Computed values

We ran r2SCAN+rVV10 on Ra2ZrSe4 (space group I4/mmm) (remark: without LO-TO splitting) and found that its maximum zone-center phonon frequency (no LO-TO splitting) is 234 cm⁻¹.

When monoclinic F5Lu2O4Re (space group C2/c, no. 15) is calculated with HSE06, the calculated E_gap is 5.56 eV.

We ran r2SCAN on hexagonal AsLuPd (space group P63mc, no. 186) and found that its atomic volume is 18.9 Å3/atom.

We ran r2SCAN on triclinic MoO12Ti3Y2 (space group P-1, no. 2) and found that its high-frequency dielectric constant is 5.65, its min. optical phonon freq. is 78 cm⁻¹ and its highest Γ-point phonon frequency including LO–TO splitting is 909 cm⁻¹.

When trigonal AlGa2InSe4 (space group P3m1, no. 156) is calculated with rev-vdW-DF2, the total magnetic moment per atom is 0.00 μB/atom.

When LiTcO4 (space group Fd-3m) is calculated with r2SCAN, of the electrons alone, the refractive index is 1.695 and the linear birefringence is 0.000.

We ran r2SCAN+rVV10 on tetragonal Ag2KP (space group I4/mmm, no. 139) (remark: without LO-TO splitting) and found that its maximum zone-center phonon frequency (no LO-TO splitting) is 303 cm⁻¹.

We ran PBEsol on cubic Li2MgPb (space group F-43m, no. 216) and found that its theoretical density is 5.08 g cm⁻³ and its electronic density of states at the Fermi level N(EF) is 0.13 per eV per atom.

When orthorhombic Ge3S2Se (space group Cmc21, no. 36) is calculated with r2SCAN, the atomic volume is 23.6 Å3/atom.

When cubic gallium(III) phosphide (carriers: holes) is calculated with PBEsol, with HSE06's band energies, the mobility of holes along the most favourable axis, computed using full matrix elements is 270 cm2/V·s, the hole mobility weighted by the density-of-states effective mass to the power 3/2 is 220 cm2/V·s, the τm (holes) is 75 fs, the abs(S) at nh = 10¹⁸ cm⁻³ (same model) is 440 μV K⁻¹, the percentage of hole resistivity due to acoustic phonon scattering (rounded to the nearest 5%) is 25 % and the HSE06 valence-band density-of-states mass is 0.87 mₑ.

When orthorhombic barium orthotitanate (Ba2TiO4) (space group Fmm2, no. 42) is calculated with r2SCAN, the static dielectric constant is 44.4.

When tetragonal In2MgNa (space group P4/nmm, no. 129) is calculated with r2SCAN, the ΔHf is -0.16 eV atom⁻¹.

When monoclinic F6HIrNa2 (space group C2/m, no. 12) is calculated with r2SCAN, the total magnetic moment per atom is 0.00 μB/atom.

When Ba2NiPdH5 (space group I4mm) is calculated with r2SCAN, the largest local moment is 0.15 μ_B, the spontaneous magnetization is 0.03 T, the absolute value of the spin polarization at EF is 32 % and the energy of the lowest non-ferromagnetic order relative to the ferromagnetic state is 7 meV per magnetic atom.

When hexagonal AsCuSr (space group P63/mmc, no. 194) (temperature: 300) is calculated with r2SCAN, the largest principal value of the r2SCAN BTE lattice thermal conductivity tensor at 300 K is 6.06 W/m·K, the κ_lat along the lowest-conductivity axis (T = 300 K, BTE, r²SCAN) is 4.15 W/m·K, the κph anisotropy ratio (max/min, 300 K, r2SCAN-BTE) is 1.46, the Tr(κL)/3 of the isotopically pure material at 300 K (BTE, r2SCAN functional) is 5.47 W/m·K, the average frequency-normalised phonon broadening at 300 K at the r2SCAN level is 1.5 % and the coherence fraction κC/(κP + κC) at 300 K from r2SCAN BTE calculations is 2 %.

We ran r2SCAN+rVV10 with independent particles and r2SCAN+rVV10's gap on orthorhombic bismuth sulfide chloride (BiSCl) (space group Pnma, no. 62) and found that its IPA optical dielectric constant is 7.54 and its polarization anisotropy of the absorption onset is 0.20 eV.